Q: What does r²SCAN give for Y<sub>9</sub>C<sub>3</sub>O<sub>2</sub>NF<sub>6</sub> (Cm, #8)?
A: The total magnetic moment per atom is 0.00 μ_B/atom.